First-principles data

We ran ωB97M-V//ωB97X-D3(BJ) on the gas-phase dissociation Nb(OEt)3⁺ → Nb(OEt)2⁺ + OEt (remark: not checked against measurements; a structure keeps a stray imaginary mode) and found that its D(0 K) is 5.01 eV.
We ran ωB97M-V//ωB97X-D3(BJ) on the gas-phase dissociation GeMe(NH2)⁻ → Ge(NH2)⁻ + CH3 (remark: not checked against measurements; more diffuse functions might bind the anion more; the ion is at best metastable) and found that its D(0 K) is 2.50 eV.
We ran ωB97M-V//ωB97X-D3(BJ) on the gas-phase reaction Ti(GeH3)Cl3⁻ → Ti(GeH3)Cl2 + Cl⁻ (remark: not checked against measurements) and found that its D(0 K) is 3.42 eV.
We ran ωB97M-V//ωB97X-D3(BJ) on the gas-phase dissociation Ti(NCO)(OMe)3⁺ → Ti(OMe)3 + NCO⁺ (remark: not checked against measurements) and found that its D(0 K) is 6.53 eV.
We ran ωB97M-V//ωB97X-D3(BJ) on formation of the CF3⁻ fragment ion from gas-phase In(CF3)3⁻ by neutral loss of In(CF3)2 (remark: not checked against measurements) and found that its D(0 K) is 3.14 eV.
We ran ωB97M-V//ωB97X-D3(BJ) on the gas-phase dissociation RuCpH⁻ → RuH + Cp⁻ (remark: not checked against measurements; a ground state's spin is unsure) and found that its D(0 K) is 2.52 eV.
When the gas-phase dissociation SeH(NEtMe)⁺ → Se(NEtMe)⁺ + H is calculated with ωB97M-V//ωB97X-D3(BJ) (remark: not checked against measurements; the ion is at best metastable), the D(0 K) is 2.74 eV.
When the gas-phase dissociation Ga(SiMe3)Cl2⁺ → Ga(SiMe3)Cl + Cl⁺ is calculated with ωB97M-V//ωB97X-D3(BJ) (remark: not checked against measurements), the D(0 K) is 8.51 eV.
We ran ωB97M-V//ωB97X-D3(BJ) on formation of the NH2⁻ fragment ion from gas-phase HfCl3(NH2)⁻ by neutral loss of HfCl3 (remark: not checked against measurements) and found that its D(0 K) is 4.67 eV.
When the gas-phase dissociation SnCp(OH)⁺ → Sn(OH) + Cp⁺ is calculated with ωB97M-V//ωB97X-D3(BJ) (remark: not checked against measurements), the D(0 K) is 2.96 eV.
We ran ωB97M-V//ωB97X-D3(BJ) on the gas-phase dissociation GaMe2(NMe2)⁻ → GaMe(NMe2)⁻ + CH3 (remark: not checked against measurements; the ion is at best metastable) and found that its D(0 K) is 1.78 eV.
When the gas-phase dissociation TeBr⁺ → Te⁺ + Br is calculated with ωB97M-V//ωB97X-D3(BJ) (remark: not checked against measurements), the D(0 K) is 2.42 eV.